Computed values

| formula | symmetry | case | functional | remark | excess energy over the bulk crystal (0 K) [eV/atom] | excess energy per nominal surface area (0 K) [J/m²] |
|---|---|---|---|---|---|---|
| cubic Au | Fm-3m | free-standing (100) slab, 1.24 nm thick,, 6 ML thick | r2SCAN meta-GGA | not checked against measurements | 0.185 | 1.04 |
| MoP | P-6m2 | free-standing 0.81 nm diameter [10-10] nanowire, 20 atoms per repeat, as Mo10P10 | PBEsol on rescaled r²SCAN geometries | not checked against measurements; partly reconstructed from the ideal cut | 1.180 | 2.69 |
| tetragonal As1 Ta1 | I4₁md | isolated [110] wire in vacuum, 0.8 nm in diameter,, Ta₇As₇ per period, 14 atoms in total | r2SCAN meta-GGA | not checked against measurements; partly reconstructed from the ideal cut | 0.621 | 1.14 |
| cubic Al | Fm-3m | free-standing (110) slab, 2.96 nm thick,, 21 ML thick | RPBE on rescaled r²SCAN geometries | not checked against measurements | 0.064 | 0.92 |
| tetragonal As1 Nb1 | I4₁md | free-standing (112) slab, 0.45 nm thick,, asymmetric slab of 4 atomic layers, Nb-terminated top surface | r2SCAN meta-GGA | not checked against measurements | 0.709 | 1.45 |
| cubic Nb | Im-3m | free-standing (111) slab, 2.97 nm thick,, 31 ML thick | PBEsol on rescaled r²SCAN geometries | not checked against measurements | 0.196 | 2.61 |
| MoSi2 | I4/mmm | free-standing 0.82 nm diameter [110] nanowire, 18 atoms per repeat, as Mo6Si12 | RPBE on rescaled r²SCAN geometries | not checked against measurements | 0.765 | 1.85 |
| cubic Ag | Fm-3m | isolated [110] wire in vacuum, 0.48 nm in diameter,, 3 atoms/cell | RPBE on rescaled r²SCAN geometries | not checked against measurements | 0.709 | 0.75 |
| cubic Mo | Im-3m | free-standing (110) slab, 0.22 nm thick,, 1 monolayer | PBEsol on rescaled r²SCAN geometries | not checked against measurements; the relaxation wasn't fully converged | 3.145 | 3.64 |
| orthorhombic Pt1 Si1 | Pnma | free-standing (100) slab, 1.12 nm thick,, 16-atomic-layer slab, Si-terminated on both sides, unrelaxed spacing of 0.96 Å to the subsurface Pt layer | r2SCAN meta-GGA | not checked against measurements | 0.266 | 1.59 |
| TiSi | Pnma | free-standing 0.76 nm diameter [100] nanowire, 20 atoms per repeat, as Ti10Si10 | RPBE on rescaled r²SCAN geometries | not checked against measurements | 0.964 | 1.95 |
| cubic Ir | Fm-3m | isolated [111] wire in vacuum, 1.22 nm in diameter,, 55 atoms/cell | RPBE on rescaled r²SCAN geometries | not checked against measurements | 0.802 | 2.70 |